Calculated properties

Formula	Theory	Si-Cl bond length in the transition state (breaking bond) [angstrom]	Absolute value of the transition-state imaginary frequency, frozen slab [cm^-1]	q_Bader(ads) at the TS [e]	ZPVE correction to the forward barrier height [eV]
the reaction SiCl2OH* → SiClOH* + Cl* on Si-terminated Mo5Si3(110)	rev-vdW-DF2	2.34	38	-0.44	-0.02
cleavage of cyclo[CH(SiCl₂)CHCHCHCH]* to cyclo[CH(SiCl)CHCHCHCH]* + Cl* on C49-TiSi₂(021), Si termination, with axis lengths a < c < b	rev-vdW-DF2	2.57	137	-1.53	-0.02